Calculations on Ti5Hf intermetallic in Amm2 with GGA-PBEsol yield a theoretical energy gap of 0.00 eV. With SOGGA, we obtain for η-AuSn4 in Ccce a theoretical energy gap of 0.00 eV.